Computed values

DFT (r2SCAN) predicts that Gd2PdAl3 (P63/mmc) has a net magnetic moment of 2.57 μB per atom.